With r²SCAN, we obtain for the (11-20) surface plane of Au2CaGa2Sr (P-3m1, no. 164) (9.1 Å film) an average nearest-neighbor distance ⟨d_NN⟩ of 2.759 angstrom, a slab thickness between the outermost nuclei of 7.379 angstrom and a closest atom–atom distance of 2.590 angstrom.
Calculations on Ca substituting for Gd in GdCu4In (F-43m) (1 in 4) with PBEsol (remark: doubtful) yield a total spin magnetic moment of the cell of 21 Bohr magnetons and a maximum site-projected spin moment of 6.784 Bohr magnetons.
Calculations on SrAu2ZnGa (I-4m2) with r2SCAN+D4 yield an enthalpy of formation of -0.57 eV atom⁻¹.
Calculations on a neutral Zn-on-La antisite in LaZnPS (R-3m) (32-atom cell) with r²SCAN yield an average outward relaxation of the first-neighbor shell around the defect of -0.068 angstrom and a maximum host-atom displacement of 0.336 angstrom.
With PBEsol+D3(BJ), we obtain for Cd3MgSe2Te2 (Cmm2, no. 35) an aggregate shear-wave velocity V_S of 1.606 km s⁻¹ and a Θ_D (elastic) of 173.2 K.
Calculations on the (110) surface of VPd (Pnma) (3.9 Å film) with PBEsol yield a surface energy γ of 2.17 J/m2.
With HSE06, we obtain for carbon on the oxygen site (5-fold site) in Ba3KO9Ru2 (P-3m1, no. 164) (1 in 18) (remark: not the ground state; doubtful: it includes the strain energy of another functional's geometry) a substitutional energy of 4.37 eV.
With HSE06+D3, we obtain for a sheet of BrCaO (C2/m, no. 12) (1 layer) a theoretical direct band gap of 5.146 eV and a hole conductivity effective mass (directional harmonic mean) of 0.800 m₀.
With HSE06, we obtain for magnesium on the molybdenum site in β-B2Mo (R-3m, no. 166) (1 in 8) a DOS within ~0.4 eV of E_F of 0.183 states/eV per atom.
With AM05, we obtain for niobium on the tantalum site in NTa3Zn2 (P4132, no. 213) (1 in 12) a theoretical highest occupied to lowest unoccupied eigenvalue gap of 0.000 eV.
With HSE06, we obtain for the (11-20) surface of MgYPt4Al2 (R-3m) (4.3 Å film) (remark: doubtful) a DOS within ~0.2 eV of E_F of 0.256 states/eV per atom.
With HSE06, we obtain for Br5SbSr4 (C2/m, no. 12) an enthalpy of formation of -2.09 eV atom⁻¹.
With r2SCAN+rVV10, we obtain for a sheet of CoIS (C2/m, no. 12) (1 layer) an EA of 4.50 eV.
With HSE06, we obtain for the (100) surface plane of InN3Sc2 (P4/nmm, no. 129) (6.4 Å film) a theoretical band gap of 0.82 eV.
Calculations on a sheet of GeI2La2 (R-3m, no. 166) (3 layers) with HISS yield an ionization potential of 5.32 eV.
Calculations on the (110) surface plane of CoCuPt (P4mm, no. 99) (5.7 Å film) with r2SCAN+rVV10 yield a net spin moment of 0.76 μ_B/atom.
With HSE06, we obtain for the (100) surface plane of Ru3W (I4/mmm, no. 139) (5.7 Å film) (remark: doubtful) a DOS within ~0.2 eV of E_F of 0.834 states/eV per atom.
Calculations on neutral bismuth on the iodine site in a sheet of Bi2BrIO2 (24-atom cell) with r2SCAN+D4 yield a total spin magnetic moment of the cell of 2 Bohr magnetons and a maximum site-projected spin moment of 1.168 Bohr magnetons.
Calculations on AlSiY (P31m, no. 157) with v2-sregTM yield a DOS within ~0.4 eV of E_F of 0.409 states/eV per atom.
With PBEsol, we obtain for neutral scandium on the gallium site in ordered Sc0.75Ga0.25N (Cmmm, no. 65) (32-atom cell, from the pure elements) a formation energy of -4.00 eV.
With mBEEF, we obtain for HgZnSTe (P2) a theoretical width of the largest electronic gap close to E_F of 0.772 eV and a theoretical highest occupied to lowest unoccupied eigenvalue gap of 0.772 eV.
With PBEsol, we obtain for the (11-20) surface of HgGa4As4S (R3m) (6.0 Å film) an EA of 4.70 eV.
With r2SCAN+SOC, we obtain for LuO2 (C2/m, no. 12) a theoretical direct band gap of 4.248 eV.
With PBEsol, we obtain for TaNb2Si5Ge (P1) a K_0 of 186 GPa.